DFT results

compound  symmetry  case  lab value  method  result
PbZrPI  R3m  -  -  DFT (r2SCAN)  calculated density 6.346 g cm⁻³; mean NN distance 2.804 Å; cell parameter a 4.135 Å; lattice parameter c 24.19 Å; mean distance between the lead site and the 3 closest atoms 2.921 Å
Ag5Cu2Au  Pm  -  -  DFT (r2SCAN)  calculated density 11.18 g cm⁻³; mean NN distance 2.696 Å
CsNa5As2  Immm  -  -  DFT-PBEsol  calculated density 2.555 g cm⁻³; mean NN distance 3.025 Å; cell parameter a 5.001 Å; lattice constant b 8.877 Å; lattice parameter c 11.64 Å; mean distance between the cesium site and the 8 closest atoms 3.898 Å
MnSi2  P4/mmm  -  MnSi2 (tetragonal): density 5.24 g/cm³  DFT-PBEsol  calculated density 4.738 g cm⁻³; mean NN distance 2.330 Å; cell parameter a 3.828 Å; lattice parameter c 2.657 Å; mean distance between the silicon site and the 10 closest atoms 2.546 Å
CrFe2Ni9  P4/mmm  -  -  DFT-PBEsol  calculated density 9.015 g cm⁻³; mean NN distance 2.465 Å; cell parameter a 3.486 Å; lattice parameter c 10.49 Å; mean distance between the iron site and the 12 closest atoms 2.468 Å
KAgO2  C2/c  -  -  hybrid DFT (HSE06)  calculated density 3.698 g cm⁻³; mean NN distance 2.170 Å; cell parameter a 6.813 Å; lattice constant b 8.640 Å; lattice parameter c 5.792 Å; conventional unit-cell parameter β 109.5 deg
CsCrSO6  P312  -  -  DFT (r2SCAN)  calculated density 3.966 g cm⁻³; mean NN distance 1.839 Å; cell parameter a 4.741 Å; lattice parameter c 6.732 Å; mean distance between the chromium site and the 6 closest atoms 1.859 Å
MgBiSeS  R3m  -  -  DFT (r2SCAN)  calculated density 6.214 g cm⁻³; mean NN distance 2.710 Å; cell parameter a 3.805 Å; lattice parameter c 22.02 Å; mean distance between the magnesium site and the 6 closest atoms 2.670 Å
Ni2Al3  I4/mmm  -  Ni2Al3 (P-3m1): density 4.9 g/cm³  DFT (r2SCAN)  calculated density 5.297 g cm⁻³; mean NN distance 2.457 Å; cell parameter a 2.965 Å; lattice parameter c 14.14 Å; mean distance between the nickel site and the 8 closest atoms 2.491 Å
NbNO2F6  C2/m  at a pressure of 1 GPa  -  r2SCAN+D3(BJ)  calculated density 3.333 g cm⁻³; minimum distance from F to its nearest neighbors 1.895 Å
Hg2Cd2STe3  Pmmm  -  -  DFT (r2SCAN)  calculated density 8.157 g cm⁻³; mean NN distance 2.884 Å; cell parameter a 4.146 Å; lattice constant b 6.053 Å; lattice parameter c 8.444 Å; mean distance between the cadmium site and the 6 closest atoms 2.987 Å
KPN2  Fd-3m  -  -  hybrid DFT (HSE06)  calculated density 3.215 g cm⁻³; mean NN distance 1.969 Å; cell parameter a 7.401 Å; mean distance between the phosphorus site and the 4 closest atoms 1.602 Å